Computed values

With PET-OMat-S (machine-learned potential), we obtain for L12-ordered Au3Ag an arithmetic mean of the Voigt and Reuss shear moduli of 17.55 GPa, an aggregate Young's modulus Y (VRH) of 50.25 GPa, an elastic stiffness coefficient c11 of 135.6 GPa, an elastic stiffness coefficient c12 of 115.9 GPa, an elastic stiffness coefficient c44 of 25.85 GPa and a Poisson's ratio (Voigt–Reuss–Hill average) of 0.432.
With optB86b-vdW, we obtain for Cs2AuPBr6 (P4/mmm, tetragonal) (fixed Cs2AuPI6 cell) a calculated bandgap energy of 0.0 eV.